Crystal & Space group & System & Theory & Remark & Total magnetic moment per atom [Bohr magnetons per atom] & expt. \\
\hline
PtU & Cmcm & +2.4% biaxial strain parallel to (001) & PBEsol+SOC & doubtful: a label or description may not fit the structure that was computed & 0.34 & unstrained PtU (CrB type, Cmcm): saturation moment per atom 0.113 μB \\
InCoCa & Pnma & using the CaRhIn cell parameters & r2SCAN+rVV10 & - & 0.55 & - \\